First-principles data

* gaseous c-C4F8, name: octafluorocyclobutane: binary-encounter-Bethe (BEB) theory on Hartree-Fock orbitals with an ωB97M-V threshold (remark: its ionization threshold is unsure) maximum total electron ionization cross section σ_max 12.3 Å²
* pseudomorphic Au film on the bare TiN(100) surface, 2 monolayers: r²SCAN+rVV10 work function Φ 5.37 eV, minimum interatomic distance between the first monolayer and substrate Ti 2.72 angstrom, QTAIM (Bader) charge per atom of the first layer -0.18 e, magnitude of the Hirshfeld spin population N↑ − N↓ per atom in the top layer 0.00 Bohr magnetons, d-band center (εd) of the topmost layer relative to EF -3.30 eV
* the aqueous cleavage of the Si-O bond of SiF-O at a corner of the cage Si4O6, whose other corners bear H (a cluster model of SiO2) by H3PO4, 3 further explicit waters, etchant at 1 mol/L, an alternative to the lowest path found, associative path: r²SCAN-D4/SMD//B3LYP-D4 (remark: this method missed its lab check) Gibbs free energy barrier at 25 °C (largest rise from the reactants or any preceding minimum) 32.5 kJ/mol
* the midpoint of the slip by 1/2[1-11] on (110) in a random bcc W0.917Si0.083 alloy, without segregation: r²SCAN (remark: not checked against measurements) generalized stacking-fault energy γ_GSF 1606 mJ/m²
* rutile TiO2 with 1 La for Ti and 1 Ta for Ti in 8 formula units, lowest arrangement found, stress-free, space group P1, the ideal rutile cell's axes a ≤ b: LDA (remark: not checked against measurements; the rutile cell is partly reconstructed; undoped rutile TiO2 comes out much too soft; includes local shifts around the defects) average polar displacement of Ti along a 0.085 angstrom, avg. Ti polar shift ∥ b 0.093 angstrom, mean polar off-centring of titanium along the c axis 0.036 angstrom
* (1,3-cyclohexadiene)(methylcyclopentadienyl)iridium adsorbed on Ir(111), with a quarter layer of O in fcc hollows (2×2), coverage 0.98 per nm², intact: r²SCAN+rVV10 Q_Bader(adsorbate), net 0.37 e, adsorbate-induced work function change -2.18 eV
* clean Si(100)-p(2×2) with buckled dimers, surface Si atom (bonded to 3 Si, and to C of the adsorbate; 0.2 Å below the adsorbate-free surface's top heavy atom) beside reacted SiMe3(OMe) (split into C3H9OSi (on Si) and CH3 (on Si)), coverage 0.85 per nm²: PBEsol ΔSCF on r²SCAN+rVV10 geometries (remark: its lab check passed, but had no case like this; other products may be lower) binding energy Eb of the silicon 2p3/2 level with respect to the vacuum level of the surface without adsorbates (calibrated to one measured line) 104.34 eV, Si 2p3/2 binding energy shift relative to the substrate peak 0.00 eV
* the aqueous cleavage of the Ge-Ge bond of GeH(GeH3)(OH)-GeH3 (a cluster model of germanium) by HF2⁻, 3 further explicit waters, etchant at 1 mol/L, direct path with no adduct: B3LYP-D4/C-PCM (remark: this method missed its lab check; ωB97M-V's barriers for Ge and SiGe are far above those from measured etch rates) free energy rise between the two structures that determine the ωB97M-V barrier (25 °C) 131.2 kJ/mol